DFT results

diamond cubic Si, Zn–Cr defect pair (Zn_Si–Cr_i), overall spin moment 3 μB when the defect charge is +1, 4 μB when it is 0
functional: HSE06
remark: such barriers missed their lab check, and real ones can be far lower
Marcus capture barrier (electron capture at charge +1): 1.03 eV
classical capture barrier from the configuration-coordinate curves (hole capture at charge 0): 0.29 eV
Marcus capture barrier (hole capture at charge 0): 0.24 eV